Task: estimate the transition-state theory on rev-vdW-DF2//r2SCAN+rVV10 result for the reaction Ru(C6H6)(chd) → Ru(chd)* + C6H6* (Ru(C6H6)(chd) = (benzene)(1,3-cyclohexadiene)ruthenium) at a full inhibitor layer of bis(dimethylamino)dimethylsilane (bound by SiMe2(NMe2)2 → SiC6H17N2* + ½ H2; 1.9 per nm²) on Ru(0001) (clean surface) (1.57 nm² surface unit cell, gas-phase pressure of 10 Pa) (remark: not checked against measurements; a higher saddle may lie on the way; an unconfirmed saddle; the inhibitors move aside, over an unknown barrier; the product can fall back, so it assumes a further step that takes 1 s; with estimated vibrations).
Answer: base-10 logarithm of the per-site net rate in s⁻¹ at 150 °C, assuming no competing reactions -8.3, base-10 logarithm of the per-site net rate in s⁻¹ at 250 °C, assuming no competing reactions -8.0 and base-10 logarithm of the per-site net rate in s⁻¹ at 350 °C, assuming no competing reactions -9.0

Q: What does transition-state theory on rev-vdW-DF2//r2SCAN+rVV10 give for the reaction O-[C4H12NSi]* + HfCp(NMe2)3 → O-Hf(C5H5)(NMe2)2* + [C4H12NSi]NMe2 (HfCp(NMe2)3 = (cyclopentadienyl)tris(dimethylamido)hafnium) at a full inhibitor layer of bis(dimethylamino)dimethylsilane (bound by SiMe2(NMe2)2 + H* → SiC4H12N* + C2H7N; 1.7 per nm²), less one molecule per cell, on amorphous HfO2 with 6.7×10¹⁴ OH/cm² (1.19 nm² surface unit cell, gas-phase pressure of 10 Pa) (remark: not checked against measurements; from a constrained structure, not a true saddle; one patch of a glass that a learned potential made; with estimated vibrations)?
A: The base-10 logarithm of the per-site net rate in s⁻¹ at 150 °C, assuming no competing reactions is -17.3, the base-10 logarithm of the per-site net rate in s⁻¹ at 250 °C, assuming no competing reactions is -15.4 and the base-10 logarithm of the per-site net rate in s⁻¹ at 350 °C, assuming no competing reactions is -14.0.

Task: estimate the transition-state theory on rev-vdW-DF2//r2SCAN+rVV10 result for the reaction C3H9Si* + H2O → C3H10OSi + H* at a full inhibitor layer of chlorotrimethylsilane (bound by SiMe3Cl → SiC3H9* + Cl*; 2.0 per nm²) on bare W(110) (1.48 nm² cell, gas at 10 Pa) (remark: r2SCAN+rVV10 missed its lab check on layers' densities and losses; a higher saddle may lie on the way; includes a rearrangement of the surface; with estimated vibrations).
Answer: base-10 logarithm of the per-site net rate in s⁻¹ at 150 °C, assuming no competing reactions -5.6, base-10 logarithm of the per-site net rate in s⁻¹ at 250 °C, assuming no competing reactions -2.0, base-10 logarithm of the per-site net rate in s⁻¹ at 350 °C, assuming no competing reactions 0.2 and base-10 logarithm of the per-site net rate in s⁻¹ at 450 °C, assuming no competing reactions 0.7

Q: What does transition-state theory on rev-vdW-DF2//r2SCAN+rVV10 give for the reaction Ru(tmm)(CO)3 → Ru(tmm)(CO)2* + CO (Ru(tmm)(CO)3 = tricarbonyl(trimethylenemethane)ruthenium) at a full inhibitor layer of CF3COOH (bound by CF3COOH + OH* → C2O2F3* + H2O; 3.4 per nm²), less one molecule per cell, on amorphous SiO2 with 4.1 OH per nm² (1.45 nm² cell, gas at 10 Pa) (remark: not checked against measurements; an unconfirmed saddle; one patch of a glass that a learned potential made; the slab has a lower form; with estimated vibrations)?
A: The base-10 logarithm of the per-site net rate in s⁻¹ at 150 °C, assuming no competing reactions is -18.9, the base-10 logarithm of the per-site net rate in s⁻¹ at 250 °C, assuming no competing reactions is -15.6 and the base-10 logarithm of the per-site net rate in s⁻¹ at 350 °C, assuming no competing reactions is -13.3.